## CoMn2Ni3Sc2 (space group Fmmm)
DFT (r2SCAN) results
remark: without LO-TO splitting
top optical phonon: 307 cm⁻¹

## L10 FeNi (space group P4/mmm), +1% biaxial strain in the (110) plane
SevenNet-l3i5 (machine-learned potential) results
lowest optical phonon at the zone centre (negative if imaginary): 172.0 cm⁻¹

## GaNi4Sc (space group F-43m)
WC results
energy of formation: -0.47 eV per atom

## C15 Co2La (space group Fd-3m)
DFT (r2SCAN) results
net moment: 0.52 μB per atom